Cl-covered Mo(110) (5.4 Cl atoms per nm² on the terrace), etch step *MoOCl2 + *Cl → MoOCl3(g) (the Mo is an adatom, and takes Cl from the terrace), 1.12 nm² cell; RPBE//r2SCAN+rVV10 (remark: not checked against measurements; a structure isn't fully relaxed; the saddle may be that of another motion); activation barrier (from an intermediate) 0.60 eV; reverse barrier (from an intermediate) 0.15 eV
amorphous InGaZnO4 with a low mass density of 5.24 g cm⁻³, Zn atom (bonded to 4 O at 1.96 to 2.08 Å), defect-free, quenched sample 8; DFT (r2SCAN) (remark: such values missed their lab check; a learned potential made the glass); quadrupole coupling C_Q of ⁶⁷Zn 23.3 MHz; field-gradient asymmetry η 0.14
hydroxylated monoclinic HfO2(001), with 7.6 bridging OH per nm², Cl atom (bonded to Hf of the surface; accepting an H bond from O) of reacted SiMe3Cl (split into C3H9Si (on O) and Cl (on Hf)), coverage 0.95 per nm²; PBEsol ΔSCF on r2SCAN+rVV10 geometries (remark: its lab check passed, but had no case like this; other products may be lower); core-level Cl 2p3/2 binding energy (from the vacuum level of the adsorbate-free surface, calibrated to one measured line) 202.90 eV
quartz (SiO2) (P3_221), pair made of a B dopant on a Si site and a P dopant on a Si site, charge 0, C1 symmetry, atom: the defect's B, with 3 O as neighbours; DFT (r2SCAN); single-atom (Einstein) wavenumber (stiffest axis, with all other atoms held) 1115 cm-1; single-atom (Einstein) wavenumber (middle axis, with all other atoms held) 1087 cm-1; single-atom (Einstein) wavenumber (softest axis, with all other atoms held) 500 cm-1
P42/nmc Hf0.5Zr0.5O2 containing 6.25 cation% Al, 3.12 cation% Ge and compensating vacancies on 1.56% of O sites, stress-free, one quasi-random Zr15Hf14Al2GeO63 cell; DFT (r2SCAN) (remark: the same calculation in r2SCAN+rVV10 missed its lab check; the tetragonal cell is distorted, and is tetragonal only on average); mean static permittivity (at fixed strain) 29.4; lowest principal static permittivity (at fixed strain) 19.7; middle principal static permittivity (at fixed strain) 33.6; highest principal static permittivity (at fixed strain) 34.7
Si(110) covered with hydrogen except at the reacting site, band of the wag of H bonded to two Si (one mode per cell) at the reacting site after the step Si2H5* → SiH* + SiH4(g) (at two bonded surface atoms (Si-Si2H5 and Si-H)), 1.3 nm² cell; r2SCAN+rVV10 (remark: the product may have lower forms); harmonic wavenumber 705 cm-1; harmonic wavenumber with D in place of H 509 cm-1
bare (111)-oriented iridium surface, surface Ir atom (bonded to 9 Ir, and to Hf of the adsorbate; 0.1 Å above the adsorbate-free surface's top heavy atom) beside the adsorbed product of the step Hf(NMe2)4 → Hf(NMe2)3* + NMe2*, coverage 0.98 per nm²; r2SCAN+rVV10 (remark: the product may have lower forms); shortest bond length Ir-Ir 2.67 Å; longest bond length Ir-Ir 2.84 Å; bond length Ir-Hf (to the adsorbate) 2.58 Å
the gas-phase dissociation SiEt2Cl → SiEtCl + C2H5; ωB97M-V//ωB97X-D3(BJ) (remark: not checked against measurements); bond dissociation energy at 0 K 2.10 eV
the Al adatom on Al-terminated D022 Al3V(001), ideal cut, lowest-energy termination; RPBE (remark: the same calculation in r2SCAN missed its lab check on pure metals' adatoms; this ideal face wouldn't be stable in equilibrium); migration barrier 0.71 eV
Au2ScAl (Fm-3m), r2SCAN structure; r2SCAN + Boltzmann transport with a constant mean free path (remark: this method missed its lab check); ordinary weak-field Hall coefficient at 295 K (negative if electron-like) 1.26 ×10⁻¹⁰ m³/C
Cu (Fm-3m), Al-H pair (Al on Cu's site and interstitial H), 108-site supercell, 3.14 Å apart, sharing 3 host neighbours, H beside 6 Cu; RPBE on rescaled r2SCAN geometries (remark: not checked against measurements); binding energy (positive if they attract) -0.008 eV
Pt(CO)2⁻ formation through loss of neutral H2O in DEA to gaseous Pt(CO)2(OH2); ωB97M-V//ωB97X-D3(BJ) (remark: not checked against measurements); thermochemical threshold energy at 0 K -0.73 eV
α-AlF3 (01-12) surface with one additional AlF3 unit on it, reaction AlH2* + F* + SiH4(g) → AlH3* + SiH3F(g) at the added Al atom (originally bonded to 5 F), 1.92 nm² cell; ωB97M-V//r2SCAN+rVV10 (remark: not checked against measurements; a state may be metastable); reaction energy of the ligand's uptake 1.20 eV
otherwise hydrogen-covered (0001) face of 4H-SiC with bilayer steps, reaction BH2* → BH* + H* (decomposition of an adsorbed fragment; the group's H moves to a surface C atom that is two bonds from its site) at two neighbouring atoms of a step's edge (C-BH2 and bare C), 2.62 nm² cell; rev-vdW-DF2//r2SCAN+rVV10 (remark: not checked against measurements; other bonds change too); reaction energy -0.67 eV
reaction Zn(hfac)* → Zn* + hfac* on Ru(0001), hfac: hexafluoroacetylacetonate; optB88-vdW//rev-vdW-DF2 (remark: the same calculation in rev-vdW-DF2 missed its lab check; the saddle has no imaginary mode on a rigid slab; an earlier saddle may be higher); activation barrier from the adsorbed reactant 0.11 eV
RuSi (Pm-3m), (100) surface, outer planes as cut: Ru/Si/Ru/Si at depths of 0.0/1.5/2.9/4.4 Å; rev-vdW-DF2 (remark: not checked against measurements); surface energy (at mid-range chemical potentials) 3.2 J/m2; surface energy (Si-poor limit) 2.9 J/m2; surface energy (Si-rich limit) 3.4 J/m2